Simulation summary

AgGaSn (Cm), tin-119 Mössbauer spectra by r2SCAN meta-GGA => mean isomer shift against CaSnO3 or SnO2 2.61 mm/s
Nb4GaB2P (P-6m2) by r2SCAN meta-GGA => electrons per atom (filled shells, Nb 4d) 4.1, band centre from the Fermi level (filled shells, Nb 4d) -2.81 eV, electrons per atom (filled shells, Ga 4s) 1.2, band centre from the Fermi level (filled shells, Ga 4s) -5.99 eV, electrons per atom (filled shells, Ga 4p) 2.0, band centre from the Fermi level (filled shells, Ga 4p) -2.33 eV
As2HfLa (R-3m) by r2SCAN meta-GGA => mean interband ε2 from 800 to 2500 nm 7.8
Bi2Ni4Sb2Zr3 (I-42m) by r2SCAN meta-GGA => elastic constant (C11) 208 GPa, elastic constant (C12) 65.1 GPa, elastic constant (C13) 61.6 GPa, elastic constant (C33) 198 GPa, elastic constant (C44) 56.1 GPa, elastic constant (C66) 63.1 GPa
Ba2GaO6Pt (R-3m) by r2SCAN meta-GGA => field gradient Vzz (Ga) 0.29 ×10²¹ V/m², field gradient's asymmetry (Ga) 0.00, quadrupole coupling size (Ga) 1.19 MHz, highest NQR line (Ga) 0.593 MHz
Cu2PtSi (Immm) by r2SCAN meta-GGA => mean Bader charge (Cu) 0.17 e, mean Bader charge (Pt) -1.08 e, mean Bader charge (Si) 0.74 e
F5ScSr (Immm) by r2SCAN with spin–orbit coupling => valence spin splitting 0.00 meV, valence spin splitting coefficient α 0.00 eV Å, conduction spin splitting 0.00 meV, conduction spin splitting coefficient α 0.00 eV Å
CaAgZn2Al2 (P-3m1) by r2SCAN meta-GGA => shear modulus 35.0 GPa, Young's modulus 88.7 GPa, Poisson ratio 0.27, density 4.82 g/cm³, hydrostatic bulk modulus 60.0 GPa, universal anisotropy index 0.82
CuRh2Sc4 (R-3m) by r2SCAN meta-GGA => resistivity times mean free path along worst axis 14.8 ×10⁻¹⁶ Ω m²
Ru2Sn7Sr3 (Cmmm) by r2SCAN meta-GGA => colour CIELAB (L*) 74, colour CIELAB (a*) 0.00, colour CIELAB (b*) -1, colour CIELAB (C*) 1
GeMgPt (F-43m) by r2SCAN meta-GGA => colour CIELAB (L*) 90, colour CIELAB (a*) -6, colour CIELAB (b*) 34, colour CIELAB (C*) 35
Cs3F4Rb (I4/mmm) by r2SCAN with spin–orbit coupling => valence spin splitting 0.00 meV, valence spin splitting coefficient α 0.00 eV Å, conduction spin splitting 0.00 meV, conduction spin splitting coefficient α 0.00 eV Å
Cu2Ga2NiPdTi2 (P-4m2) by r2SCAN meta-GGA => field gradient Vzz (Ga) 1.23 ×10²¹ V/m², field gradient's asymmetry (Ga) 0.12, quadrupole coupling size (Ga) 5.08 MHz, highest NQR line (Ga) 2.55 MHz
Ba2MgSn6 (P-3m1) by r2SCAN meta-GGA => formation energy -0.5 eV/atom
C6H5O3N (P21) by r2SCAN+rVV10 => electron effective mass 3.40 m_e
TiRuO4 (Cmmm) by r2SCAN meta-GGA => states at the Fermi level 0.10 per eV per atom